Calculated properties

DFT-LDA run on Sc6As5Se(010) surface in #12, 11.5 Å thick film finished: computed Eg = 0.00 eV
BLYP run on La2AuGe in #123, neutral gold self-interstitial, 32-atom supercell finished: DOS within ~0.4 eV of EF = 0.824 states/eV per atom
HSEsol run on MoCo5 in P-62m, (10-10) surface, 7.5 Å film finished: total magnetic moment per atom = 1.56 μB per atom
PBE0@PBE run on ZrO2, (001) film, about 8 Å thick finished: electron affinity χ = 2.21 eV
SevenNet-l3i5 (machine-learned potential) run on In5Ga2AlN8 in P3m1, As substituting for N (site 2 of 8), 1 in 24 finished: substitution energy E_sub = 1.77 eV
r²SCAN+rVV10 run on Sr2TeSe5 in Cmm2 finished: conduction-band effective mass = 0.65 m_0
GGA-PBEsol run on SrMg4AgZn2 in #166 finished: unit-cell parameter a = 4.645 Å, c-axis length = 28.76 Å
GGA-PBEsol run on Sc2SiTe(10-10) surface in #166, 5.7 Å thick film finished: E_surf = 1.17 J/m^2
HSE run on HfFeRhAl, thin (110)-oriented layer, thickness ≈ 9 Å, Tl substituted for the outermost Al (remark: doubtful) finished: vacuum work function = 4.11 eV
GGA-PBEsol run on V3MnGa2C2 in #156, neutral manganese vacancy defect, 32-site supercell, all Δμ = 0 relative to the elemental phases finished: formation enthalpy = 2.18 eV
HSE run on CoSn(10-10) surface in #194, 13.3 Å thick film finished: vacuum work function = 4.12 eV
GGA-PBEsol run on CoCrP2 in #26 finished: ΔHf = -0.67 eV/atom
HISS run on PdAg2 in #62 finished: DOS within ~0.4 eV of EF = 0.210 states/eV per atom
SevenNet-l3i5 (machine-learned potential) run on CoGeTe in #61, neutral tellurium-on-germanium antisite, 24-site supercell, all Δμ = 0 relative to the elemental phases finished: formation enthalpy = 0.40 eV
r²SCAN+D3(BJ) run on V4Mo3 in R-3m, neutral Mo vacancy (next to 8 V), 28-atom cell finished: DOS within ~0.4 eV of EF = 0.914 states/eV per atom
HSE run on MnRuCoGa in F-43m, (110) surface, 8.2 Å film finished: DOS within ~0.2 eV of EF = 0.355 states/eV per atom, spin polarisation near the Fermi level = -14.56 %, highest spin magnetic moment among all atomic sites = 4.132 μ_B
GGA-PBEsol run on HfV2Mo3Si3 in #38 finished: mean atomic volume = 14.6 Å³ per atom
HSEsol run on Zr3ZnN(110) surface in #63, 6.4 Å thick film finished: computed Eg = 0.00 eV
HSE run on MgCdSSe(010) surface in #26, 7.2 Å thick film finished: mean nearest-neighbor separation = 2.521 Å, height difference between the highest and lowest nuclei in the film = 5.182 Å, minimum interatomic distance = 2.517 Å
HSE run on cubic NaO3Cl, lithium incorporated on the sodium sublattice, sublattice concentration 1/8 finished: computed largest eigenvalue gap in the neighborhood of the Fermi level = 7.471 eV, computed energy gap between occupied and unoccupied states = 7.471 eV
OFR2 run on Hf4S5Se3 in P3m1, Sc substituting for Hf (site 2 of 4), 1 in 12 (remark: doubtful: it includes the strain energy of another functional's geometry) finished: substitution energy E_sub = 0.41 eV
r²SCAN+D3(BJ) run on AlSCl in #11, neutral hydrogen at an interstitial site, 48-atom supercell finished: largest displacement of a host atom = 1.338 Å
MACE-MPA-0 (machine-learned potential) run on ScHf4In5 in #123, neutral hafnium-on-indium antisite (site 3 of 3), 40-site supercell, all Δμ = 0 relative to the elemental phases finished: formation enthalpy = 0.09 eV
HSE run on Ge7SiC4 in #156, neutral germanium-on-carbon antisite (site 1 of 4), 36-atom supercell finished: DOS within ~0.4 eV of EF = 0.128 states/eV per atom